DFT results

crystal, space group, functional, remark, result
SrCa3V4O12, Pm, r2SCAN+U and HSE06, -, C44 93.3 GPa; C55 117 GPa; C66 110 GPa; C15 0.4 GPa; C25 0.6 GPa; C35 1.2 GPa
As₂K₄Zn, "R3̄m, No. 166", r2SCAN + SOC, "The undoped crystal's own electrons and holes change the coefficient by 10 μV/K or more up to 10¹⁸ per cm³ at 900 K, and the second set's often at heavier doping and lower temperature too. Those values hang on the gap, and on giving electrons and holes the same relaxation time. r2SCAN usually makes a gap too narrow. HSE06 gives these bands a gap of 1.41 eV", undoped electrical conductivity over relaxation time at 900 K 0.013 ×10¹⁸ per Ω m s